{"compound": "α-cristobalite SiO2(101) with 4.9 single silanols per nm²", "system": "band of the O-H stretch of weakly hydrogen-bonded OH bonded to Si (2 modes per cell) at the reacting site before the step O-MoCl4* + BEt3 → O-MoEtCl3* + BEt2Cl (earlier: MoCl5 binds at O-H and loses Cl as HCl), 1.6 nm² cell", "method": "rev-vdW-DF2", "remark": "such values missed their lab check in r2SCAN+rVV10", "harmonic freq. (intensity-weighted avg.) [1/cm]": 3530}